{"formula": "gallium(III) arsenide", "sg": "F-43m, No. 216", "case": "hydrogen interstitial at an intrinsic-type stacking fault with (111) fault plane, +1 charge state, referenced to its preferred bulk site on the energetically favored side of the polar fault", "xc": "r2SCAN (VASP)", "remark": "not checked against measurements; uncertain by about 0.005 eV from the potential step across the fault", "E_site (4.9 Å from the fault midplane toward the anion face, neighbors: 1 As) [eV]": 0.012, "site energy at 5.0 Å from the fault center toward the cation face, next to 1 As [eV]": -0.010, "site energy at 9.8 Å from the fault center toward the cation face, next to 1 As [eV]": 0.006, "site energy at 12.1 Å from the fault center toward the cation face, next to 1 As [eV]": 0.515, "site energy at 13.1 Å from the fault center toward the cation face, next to 1 As [eV]": 0.006}
{"formula": "SiC", "sg": "P63mc", "case": "As on C's site at the double Shockley stacking fault (6,2) on (0001), 4H polytype, Zhdanov numbers counted towards the Si face, charge +1, relative to its cubic site in the bulk on the polar fault's lower-energy side", "xc": "r2SCAN (VASP)", "remark": "not checked against measurements; uncertain by about 0.01 eV from the potential step across the fault", "site energy ΔE in a cubic stacking environment, 0.9 Å from the centre of the planar defect towards the cation-terminated face [eV]": 0.179, "relative energy of the site in a cubic-stacked layer 1.6 Å from the fault centre towards the anion-terminated face [eV]": 0.113, "site energy ΔE in a cubic stacking environment, 3.5 Å from the centre of the planar defect towards the cation-terminated face [eV]": 0.242, "relative energy of the site in a cubic-stacked layer 4.1 Å from the fault centre towards the anion-terminated face [eV]": 0.008, "relative energy of the site with local hexagonal stacking 13.5 Å from the fault midplane on the cation-face side [eV]": 0.259}